Q: What does r2SCAN+rVV10 give for Tl3BiSc2Te6 [No. 12]?
A: The calculated energy gap is 0.4 eV.

Q: What does DFT (r2SCAN) give for Ti5Ru6Zn [Immm]?
A: The calculated energy gap is 0.0 eV.

Q: What does hybrid DFT (HSE06) give for Rb4Ac3InO8 [No. 166]?
A: The calculated energy gap is 2.9 eV.

Q: What does DFT (r2SCAN) give for HfV4Ru5 [No. 123]?
A: The calculated energy gap is 0.0 eV.

Task: estimate the hybrid DFT (HSE06) result for CsRb4K3F8 [R-3m].
Answer: calculated energy gap 7.4 eV

Task: estimate the hybrid DFT (HSE06) result for Cu2FeCl6 [No. 2].
Answer: calculated energy gap 1.3 eV

Task: estimate the DFT (r2SCAN) result for V5Mo2Cr2 [No. 2].
Answer: calculated energy gap 0.0 eV

Q: What does hybrid DFT (HSE06) give for LaNiSb [No. 109]?
A: The calculated energy gap is 0.0 eV.

Q: What does hybrid DFT (HSE06) give for Fr2Pb3O6 [C2/m]?
A: The calculated energy gap is 1.8 eV.

Task: estimate the hybrid DFT (HSE06) result for BiAuS2 [No. 8].
Answer: calculated energy gap 1.6 eV

Q: What does hybrid DFT (HSE06) give for Rb3Mn2Cl7 [No. 139]?
A: The calculated energy gap is 5.5 eV.

Task: estimate the DFT (r2SCAN) result for La2Sn5Ge [I4mm].
Answer: calculated energy gap 0.0 eV

Task: estimate the DFT (r2SCAN) result for CuAgZn5 [P4/mmm].
Answer: calculated energy gap 0.0 eV

Task: estimate the hybrid DFT (HSE06) result for NbIBrCl2 [Immm].
Answer: calculated energy gap 2.0 eV

Q: What does hybrid DFT (HSE06) give for RhSbSe [No. 31]?
A: The calculated energy gap is 0.1 eV.

Task: estimate the r2SCAN+rVV10 result for C16H20FeLiN [P-1].
Answer: calculated energy gap 3.0 eV